Simulation summary

formula  symmetry  theory  volume [Å³ per atom]
SnZnHg2S4  P-42m  DFT-LDA  24.6
AgAlSnSe₄  Imma, no. 74  r2SCAN meta-GGA  24.1
Ti₄Cu₅Ag  Cmmm, no. 65  HSE06 hybrid DFT  14.6
Sc₂SiGe  Pm, no. 6  DFT (PBEsol)  18.1
NiPtSi₂  Pmn2₁, no. 31  HSE06 hybrid DFT  13.5
MoReS₃Te  Pm, no. 6  r2SCAN+D3(BJ)  19.6
MnCo  Pmma  r2SCAN meta-GGA  10.1
Au₄Li₃  Immm, no. 71  r2SCAN meta-GGA  15.5